DFT results

At the optB88-vdW level, a (0 1 0) slab of Ti2VSi2Ge in Cmmm (film thickness 10.7 Å) shows an E_vac − E_F of 3.8 eV.
At the DFT (PBEsol) level, a (101) film of SrNi4Sn2 (roughly 8 Å in thickness, outermost Ni sites occupied by Pd) shows an E_vac − E_F of 3.8 eV.
At the hybrid DFT (HSE06) level, a (11-20) slab of Ta3Cu2Al3 in P3m1 (film thickness 6.5 Å) shows an E_vac − E_F of 4.4 eV.
According to DFT (r2SCAN), a (10-10) slab of Pd2NiTe6 in P-31m (film thickness 17.9 Å) has an E_vac − E_F of 4.7 eV.
At the DFT (PBEsol) level, a (1 0 0) slab of Cu2GeSTe2 in Imm2 (film thickness 8.3 Å) shows an E_vac − E_F of 5.0 eV.
According to hybrid DFT (HSE06), phosphorus replacing selenium (site 3 of 4) in a sheet of PtSSe (1 out of 12) has an E_vac − E_F of 5.8 eV.
At the hybrid DFT (HSE06) level, a (1 0 1) slab of Pt5Zn4Ga in P4/mmm (film thickness 8.4 Å) (remark: doubtful: the cells may differ in a second way, such as a distortion that only some of them made, so their differences needn't come from the stated change) shows an E_vac − E_F of 4.9 eV.
According to DFT (LDA), a (11-20) slab of SrCaPtAl in R3m (film thickness 10.8 Å) has an E_vac − E_F of 3.2 eV.